Ni2Cu7Be8Sn (space group P4/nmm)
functional: r²SCAN
density ρ: 6.58 g cm⁻³
energy above the convex hull of competing phases: 37 meV per atom
cohesive energy E_c: 4.04 eV atom⁻¹
DOS at the Fermi level: 0.30 per eV per atom

Ba5Sb2O2 (space group P4/mmm, No. 123)
functional: r²SCAN
E_form: -1.97 eV atom⁻¹

KTl3Cl4 (space group Im-3m)
functional: G0W0@r2SCAN (with r2SCAN's spin-orbit coupling added)
calculated smallest direct gap from G0W0 with spin-orbit coupling: 3.35 eV
calculated offset of the smallest direct gap above the band gap in G0W0 with SOC: 0.00 eV

BeTe (space group F-43m, No. 216)
functional: r2SCAN+rVV10
density ρ: 5.03 g cm⁻³
energy above the convex hull of competing phases: -460 meV per atom
cohesive energy E_c: 3.64 eV atom⁻¹
observed: density = 5.09 g/cm³ (zincblende, calculated density), cohesive energy = 661 kJ/mol (heats of formation)

BaEr3Co7Si7 (space group P4/nmm, No. 129)
functional: r²SCAN
remark: 4f levels left out
calculated energy gap: 0.00 eV

UHf3C4 (space group Pm-3m, No. 221), (100) surface plane
functional: r²SCAN
NH3 adsorption energy ΔE_ads in the molecular state from r2SCAN: -0.71 eV

Na3VO4 (space group I-42m, No. 121)
functional: r2SCAN+U
cell volume per atom: 14.7 Å³ per atom

SnNbO4 (space group Cm), (001) surface
functional: r²SCAN
E_surf: 0.71 J/m^2

Na2SiTeSe2 (space group Cmc21, No. 36)
functional: r²SCAN
magnetization M: 0.00 μB/atom

perovskite NaCoF3
functional: HSE06
calculated energy gap: 5.09 eV

Ca9In10Ge12O48 (space group F222)
functional: r²SCAN
cell volume per atom: 12.6 Å³ per atom

AgCr2F7 (space group Imma, No. 74), (110) surface plane
functional: r²SCAN
E_surf: 0.78 J/m^2

Lu5Si3C (space group P63/mcm, No. 193), (11-22) surface plane
functional: r²SCAN
workfunction: 3.37 eV

ordered GeSe0.5S1.5 (space group P2/c, No. 13)
functional: r2SCAN+rVV10
density ρ: 3.85 g cm⁻³
energy above the convex hull of competing phases: 30 meV per atom
cohesive energy E_c: 3.67 eV atom⁻¹

Ag16PbMg8Si7Se32 (space group P-42m, No. 111)
functional: HSEsol
calculated energy gap: 1.24 eV

TaNi13Pd2Al4 (space group P42/m, No. 84)
functional: r²SCAN
cell volume per atom: 11.7 Å³ per atom

Ti3(AsO4)4 (space group Fd-3, No. 203)
functional: HSE06
calculated energy gap: 4.89 eV

Zr3O3N2 (space group P-1, No. 2), (1-10) surface plane
functional: PBEsol
E_surf: 0.99 J/m^2

La3NTe (space group Pnma)
functional: PBEsol
G: 31 GPa
modulus of elasticity in tension: 79 GPa

LiZn4AuSi4F30 (space group P-1)
functional: HSE06
calculated energy gap: 3.62 eV

HoAlTeO6 (space group P312, No. 149)
functional: r2SCAN+rVV10
splitting between the lowest and next conduction bands at the conduction band minimum: 3.52 eV
minimum splitting between the top two valence bands near the VBM: 0.08 eV
effective hole mass m_h* along the direction of smallest mass: 2.40 mₑ
effective hole mass m_h* along the direction of largest mass: 6.57 mₑ
absolute VBM offset between spin channels: 0.00 eV
energy separation to the next band at the valence band maximum: 0.31 eV

BaTiTeO6 (space group P312, No. 149)
functional: an optimally tuned hybrid (PBE-based)
short-range HFX fraction α_SR (tuned): 24.8 %
spread Ω of the Wannier function used in the optimal tuning: 1.91 Å²

KTiW3Si8N16 (space group P63/mmc, No. 194), (0001) surface plane
functional: r²SCAN
workfunction: 0.88 eV

SrIrAl (space group P4/nmm, No. 129)
functional: r2SCAN+rVV10
E_form: -0.61 eV atom⁻¹